{"formula": "Ta2TiSi2C5", "sg": "P3m1, trigonal", "case": "P3m1 atomic arrangement with 30% mixed pairs", "xc": "r2SCAN meta-GGA", "density of electronic states g(E) within roughly 0.4 eV on either side of the Fermi level [states/eV per atom]": 0.260, "E_rel (reference: P3m1 ordering, 20% unlike pairs) [meV per atom]": 17.84}
{"formula": "Ti4WCu3", "sg": "P4/mmm, tetragonal", "case": "biaxially strained by -4.5% in the (100) plane", "xc": "WC", "density of electronic states g(E) within roughly 0.2 eV on either side of the Fermi level [states/eV per atom]": 1.193, "degree of spin polarisation around EF [%]": 6.58, "largest atomic spin magnetic moment [μ_B]": 0.504}
{"formula": "SnGeSi8", "sg": "Imm2, orthorhombic", "case": "+2% strain along [001], no Poisson relaxation", "xc": "GFN1-xTB (tight binding)", "strain energy per atom [meV per atom]": 3.321, "applied uniaxial stress (σ > 0 for tension) [GPa]": 2.275}
{"formula": "PbBiPO6", "sg": "P312, trigonal", "xc": "CAM-B3LYP", "calculated minimum direct band gap [eV]": 5.074}